Computed values

Rb2NaPuCl6 [#14] was studied in r²SCAN+rVV10, where its enthalpy of formation equals -2.38 eV per atom.

Within DFT-r2SCAN, YMn4Ge6 [I-42m] is found to have a Ge 4p orbital occupancy per atom of 2.8 and a centre of gravity of the occupied Ge 4p states with respect to the Fermi energy of -3.43 eV.

TiNi2Si2 [#139] was studied in DFT-r2SCAN, where its volume per atom equals 12.7 Å³/atom.

HfTaMo [#74] was studied in DFT-r2SCAN, where its volume per atom equals 18.8 Å³/atom.

K2Mn3Br2Cl6 [#166] was studied in r²SCAN+U+rVV10, where its calculated minimum vertical gap between the valence and conduction bands equals 4.07 eV.

Ba2PdInO6 [#225] was studied in DFT-r2SCAN, where its enthalpy of formation equals -1.83 eV per atom.

Ca3NiSn4 [#59] was studied in DFT-r2SCAN, where its mean Bader basin volume V_Bader of Ca equals 15.7 Å^3, its mean Bader basin volume V_Bader of Ni equals 19.8 Å^3 and its mean Bader basin volume V_Bader of Sn equals 35.6 Å^3.

Within DFT-r2SCAN, MoZn5Al8 [#119] is found to have a volume per atom of 16.2 Å³/atom.

Within r²SCAN+rVV10, CsCeS2F [#11] is found to have an average QTAIM charge of Cs of 0.86 e, an average QTAIM charge of Ce of 2.08 e, an average QTAIM charge of S of -1.10 e and an average QTAIM charge of F of -0.76 e.

PrGa6 [#125] was studied in DFT-r2SCAN, where its 400–700 nm absorption cross section per volume of a sphere in water in the small-particle limit equals 8.7 μm²/μm³ and its 700–1350 nm absorption cross section per volume of a sphere in water in the small-particle limit equals 2.7 μm²/μm³.

Within DFT-r2SCAN, Mo7Cr [#166] is found to have a mean Bader basin volume V_Bader of Mo of 15.7 Å^3 and a mean Bader basin volume V_Bader of Cr of 12.2 Å^3.

Within DFT-r2SCAN, Hf2Ru5GeB2 [P4/mbm] is found to have an electric field gradient V_zz at Hf of -11.8 ×10²¹ V/m², an asymmetry parameter η of the Hf EFG tensor of 0.27, a magnitude of the Hf quadrupole coupling constant of 963 MHz, a highest Hf NQR frequency of 205 MHz, an electric field gradient V_zz at Ge of 6.83 ×10²¹ V/m² and an asymmetry parameter η of the Ge EFG tensor of 0.00.